First-principles data

Calculations on a Ga atom (with a share of the trapped electrons; neighbours O at 1.91, 1.91, 2.04 and 2.28 Å; nearest metal Ga at 2.46 Å; 4.2 Å from the defect) at interstitial H (charge -1; as a hydroxyl; nearest metals Zn at 2.4 Å, Ga at 2.4 Å, Ga at 2.4 Å, Zn at 2.5 Å and Ga at 2.6 Å) in amorphous gallium zinc oxide with an atomic Ga:Zn ratio of 2:1 with r²SCAN ΔSCF (remark: not checked against measurements; a learned potential made the glass; metals trap two of the electrons; includes a lasting rearrangement of the glass; without the cell's charged background, about 0.2 eV higher per unit of positive charge) yield a ΔBE(Ga 2p) relative to the Ga mean in the defect-free film of -0.55 eV.
With r2SCAN, we obtain for Ni migration by the vacancy mechanism in OsAl [Pm-3m] (on Al's site, paired with a vacancy of Al, rich limits set by the pure elements or spontaneous vacancies, ignoring other compounds) (remark: this method missed its lab check; an upper bound; diffusion in real samples may be far faster) an activation energy of diffusion with equilibrium vacancies, Os-rich of 6.13 eV and an activation energy of diffusion with equilibrium vacancies, Al-rich of 7.02 eV.
With r2SCAN, we obtain for interstitially incorporated O close to where the SiO₂ film meets the 4H-SiC(11̄00) substrate (bonded to 1 C + 1 Si at q = +1 and to 2 Si at q = -2, 4H-SiC, 0.0 Å from interface 2) (remark: one site in one model; shallow levels aren't counted; the defect moves or rebonds away from this site) a lowest-formation-energy charge state with the Fermi level at the valence band edge of 4H-SiC of 0.00 e and a thermodynamically stable charge state with the Fermi level at the 4H-SiC CBM of -2 e.
With r²SCAN on HSE06 geometries, we obtain for a pair made of a substitutional Zr impurity at the Al site and a substitutional Ca impurity at the Al site in α-Al₂O₃ (defect charge -1, electron spin 1/2, point symmetry ~C3) a total spin population on the Al atoms of 0.02 electrons, a total spin population on the Ca atoms of 0.06 electrons, a total spin population on the O atoms of 0.27 electrons and a total spin population on the Zr atoms of 0.65 electrons.
Calculations on a Ga atom (bonded to 4 O; 2.97 Å from the defect) at interstitial H (charge -1; as a hydroxyl; nearest metals Zn at 2.3 Å, Zn at 2.4 Å, In at 3.0 Å, Ga at 3.0 Å and In at 3.0 Å) in amorphous InGaZnO4 (cooled at 270 K/ps) with r2SCAN (remark: not checked against measurements; a learned potential made the glass; metals trap two of the electrons, and in HSE06 such forms are almost never as stable as charge +1; without the cell's charged background, about 0.2 eV higher per unit of positive charge; with the core hole its sign may differ) yield an initial-state Ga 1s core-level binding energy shift relative to the Ga average in the defect-free film of -0.39 eV and an initial-state Ga 1s core-level shift (CLS) from the same atom's binding energy in the pristine structure of -0.11 eV.
With rev-vdW-DF2, we obtain for the band of the antisymmetric B-H stretch of BH2 bonded to Si (one mode per cell) at the reacting site after the step BH3(g) → BH2* + H* (at the two atoms of one dimer (bare Si and bare Si)) on clean Si₀.₂₅Ge₀.₇₅(001) with the 2×1 reconstruction (cell area 2.5 nm²) (remark: not checked against measurements; the product may have lower forms) a surface-normal component of the infrared intensity per cell of 0.0 km/mol.
With r²SCAN+rVV10//rev-vdW-DF2, we obtain for Ir(CH₂CHCH₂)(CO)₃* → Ir(CH₂CHCH)(CO)₃* + H* on Ir(111) precovered with 3.1 CH₂CHCH₂/nm² (surface cell area 1.61 nm²) (remark: the same calculation in rev-vdW-DF2 missed its lab check on clean surfaces' barriers; the barrier may be far too high, as the path may not begin at the reactant's lowest pose) a transition-state energy relative to the gas-phase reactant of -3.01 eV.
Calculations on the reaction SiH3N(CH3)2* → N(CH3)2* + SiH3* on Si-terminated NbSi2(10-12) precovered with 3.9 N(CH3)2 per nm² (surface cell area 1.53 nm²) with RPBE//rev-vdW-DF2 (remark: an adsorbed state may be short-lived; the layer rearranges into a higher form than its reference, and a lower one may exist; the barrier may be far too high, as the top wasn't joined to the reactant; a lower path, on which other bonds change too, may exist; no saddle, as the path falls straight to the products; the reactant is unbound in this method, so this means little) yield an energy of the highest point on the proposed path relative to the adsorbed reactant of 2.33 eV.
Calculations on BaTiO₃ in the perovskite structure with 1 Y and 1 Al substituting for Ba and Ti, respectively, per 8 f.u. (one SQS supercell relaxed to zero stress, Cm symmetry) with PBEsol (remark: not checked against measurements) yield a wavenumber of the lowest-lying optic mode at the Brillouin-zone centre (40-atom cell, no LO–TO splitting) of 64 1/cm and a Gamma-point frequency of the top optical branch (40-atom cell, nonanalytic term omitted) of 784 1/cm.
With PBEsol ΔSCF on r²SCAN+rVV10 geometries, we obtain for a Si atom (in Cl4Si2; bonded to 3 Cl and Si) of the adsorbed product of the step N-Si(SiCl3)Cl2* + H → N-Si(SiCl3)Cl* + HCl (earlier: Si2Cl6 binds at N-H and loses Cl as HCl; SiCl3 = trichlorosilyl) on β-Si3N4(0001) with 6.0 NH2 and 6.0 NH per nm² (coverage 0.67 per nm²) (remark: its lab check passed, but had no case like this; the product may have lower forms) a binding energy E_b of the silicon 2p3/2 level with respect to the vacuum level of the surface without adsorbates (calibrated to one measured line) of 106.81 eV and a Si 2p3/2 chemical shift referenced to the substrate's own Si 2p3/2 line of 2.26 eV.
With r²SCAN+rVV10, we obtain for a short-circuited TiB₂(0001)/Ga₀.₆₇Sc₀.₃₃N(0001)/TiB₂(0001) capacitor with a wurtzite film and Ti-terminated electrodes (8 cation planes thick, ordered alloy with zigzag chains of the rarer cation, AlB2-type TiB2 strained to fit the film, single domain, planes counted from the interface that the polarization points away from) (remark: not checked against measurements; the electrode is strained by up to 5.3%; an interface reacted) an out-of-plane polar off-centering of cations relative to anions in cation plane 7 of 0.63 Å and an out-of-plane polar off-centering of cations relative to anions in cation plane 8 of -1.25 Å.
With dielectric-dependent r²SCAN hybrid on r²SCAN geometries, we obtain for P-core undissociated 60° dislocation with Ni on the In site, in cubic InP [F4̄3m] (Burgers vector 1/2⟨110⟩, line along ⟨110⟩, glide plane (111), core structure: glide set, with a 5/7 ring and a single period, one defect per 16.7 Å of line) (remark: the same calculation in r2SCAN missed its lab check in Si; includes the potential of a charged line, which depends on the cell) a defect–dislocation binding energy (>0 attractive), Fermi level 63% up the band gap, core charge +1, bulk charge -1 of 0.70 eV.